{"compound": "InGeS3", "system": "substitutional Te impurity at the S site in a sheet, 4.17% Te", "method": "DFT (PBEsol)", "remark": "doubtful", "IP [eV]": 6.24}
{"compound": "Sn4HfSSe9", "system": "substitutional P impurity at the Se site (site 2 of 9) in a sheet, 1 in 18", "method": "hybrid DFT (HSE06)", "theoretical largest gap near E_F [eV]": 0.527, "theoretical ε(lowest unoccupied) − ε(highest occupied) [eV]": 0.000}
{"compound": "HoOH(110) surface", "space_group": "F-43m", "system": "3.7 Å film", "method": "HISS", "largest single-site spin moment (m_max) [μB]": 3.921}
{"compound": "CaRu2As2", "space_group": "I4/mmm", "system": "(100) surface, 4.2 Å film", "method": "WC", "remark": "doubtful: it includes the strain energy of another functional's geometry", "E_surf [J m⁻²]": 1.52}
{"compound": "Al4CaO7", "space_group": "C2/c", "system": "substitutional Hf impurity at the Ca site, 1 in 4", "method": "OFR2", "remark": "doubtful: the moment doesn't fit the electron count, so bands are partly filled on this k-mesh", "theoretical largest gap near E_F [eV]": 3.754, "theoretical ε(lowest unoccupied) − ε(highest occupied) [eV]": 0.000}
{"compound": "Rb2TeAt6", "space_group": "I4/m", "system": "(101) surface, 6.7 Å film", "method": "hybrid DFT (HSE06)", "E_surf [J m⁻²]": 0.04}
{"compound": "NbPtS3Te", "space_group": "Pm", "method": "DFT-LDA", "N(E) within ~0.4 eV of E_F [states/eV per atom]": 0.415}
{"compound": "CaY2Se4", "space_group": "Imma", "system": "(110) surface, 14.5 Å film", "method": "WC", "theoretical VBM–CBM gap [eV]": 1.45}
{"compound": "Ni2Co3", "space_group": "R-3m", "method": "MACE-MPA-0 (machine-learned potential)", "G_VRH [GPa]": 100.8, "Young's modulus (Voigt–Reuss–Hill average) [GPa]": 259.7, "elastic tensor component C11 [GPa]": 365.9, "elastic tensor component C12 [GPa]": 138.6, "elastic tensor component C13 [GPa]": 113.7, "elastic tensor component C33 [GPa]": 380.8}
{"compound": "Ti3MoCo2Si3", "space_group": "Amm2", "system": "(010) surface, 10.7 Å film", "method": "hybrid DFT (HSE06)", "theoretical VBM–CBM gap [eV]": 0.00}
{"compound": "PtAuGa2", "space_group": "P-3m1", "method": "MACE-MPA-0 (machine-learned potential)", "bulk modulus K [GPa]": 92}
{"compound": "NiPtSe4", "space_group": "P1", "method": "SOGGA", "N(E) within ~0.4 eV of E_F [states/eV per atom]": 0.418}